Simulation summary

r2SCAN + one-dimensional multiphonon theory with HSE06 coupling predicts that a F interstitial defect neighboring antisite C on the Si sublattice in 4H-silicon carbide (on the hexagonal site of Si, net spin 1 μB at charge 0 and 0 μB at charge -1, in a metastable form at charge -1) (remark: one charge is never the lowest (negative U); the pair isn't bound at some charges; from an extrapolated curve; other routes probably dominate; such values missed their lab check badly, and real capture can be far faster) has a hole trapping cross-section at 300 K, direct multiphonon mechanism, trap charge -1 before capture of 3.1e-19 cm².
HSE06 + one-dimensional multiphonon theory gives Bi on the Ga site in monoclinic gallium oxide (on the Ga site with 6 O neighbours at a mean 2.00 Å, net spin 1 μB at charge +1 and 0 μB at charge 0) (remark: from an extrapolated curve; other routes probably dominate; such values missed their lab check badly, and real capture can be far faster) an electron capture cross-section σ_n at 300 K via direct multiphonon emission, defect charge q = +1 before capture of 6.1e-16 cm², an electron capture cross-section σ_n at 150 K via direct multiphonon emission, defect charge q = +1 before capture of 3.9e-16 cm², an electron capture cross-section σ_n at 450 K via direct multiphonon emission, defect charge q = +1 before capture of 1.4e-15 cm², an electron capture coefficient C_n at 300 K by direct multiphonon capture, initial charge state +1 of 1.4e-08 cm³/s and an activation energy of the electron capture cross-section near 300 K, charge state +1 of 0.04 eV.